Computed values

Within hybrid DFT (HSE06), C40 TiSi$_{2}$ (0001) (P6$_{2}$22, hexagonal) (d$_{slab}$ = 6.5 Å) (remark: doubtful: it includes the strain energy of another functional's geometry) is found to have a surface energy γ of 2.11 J m⁻².
triclinic In$_{6}$HgTe$_{4}$ (110) (P$\bar{1}$, triclinic) (d$_{slab}$ = 8.1 Å) was studied in MS-PBEl (remark: doubtful: it includes the strain energy of another functional's geometry), where its surface energy γ equals 0.08 J m⁻².
monoclinic Fe$_{4}$Pt$_{2}$Pd$_{3}$ (100) (C2/m, monoclinic) (d$_{slab}$ = 8.0 Å) was studied in PBEsol+SOC (remark: doubtful: it includes the strain energy of another functional's geometry), where its surface energy γ equals 2.31 J m⁻².
Within HISS, gallium at the aluminum position (GaAl) (site 1 of 4) in monoclinic In$_{2}$Al$_{4}$As$_{3}$Sb$_{3}$ (Cm, monoclinic) (4.17% Ga doping) is found to have a theoretical maximum bandgap in the neighbourhood of the Fermi energy of 1.449 eV and a theoretical energy gap between occupied and unoccupied states of 1.449 eV.
tetragonal IrRh$_{3}$ (I4/mmm, tetragonal) was studied in DFT (r2SCAN), where its enthalpy of formation equals -0.02 eV/atom.
The (110) surface of HfWO4 (I41md) (4.8 Å film) was studied in hybrid DFT (HSE06), where its conduction band minimum below the vacuum level equals 3.85 eV.
Aluminum at the gallium position (AlGa) (next to 4 Sb) in triclinic Ga$_{7}$P$_{2}$As$_{2}$Sb$_{3}$ (P1, triclinic) (substituted fraction x = 1/14) was studied in DFT-PBEsol, where its ΔE$_{sub}$ equals 0.06 eV.
A neutral C interstitial in V5P3 (P63/mcm) (32-atom cell, P-rich) was studied in N12 (remark: doubtful: it includes the strain energy of another functional's geometry), where its formation energy E$_{f}$ equals -1.19 eV.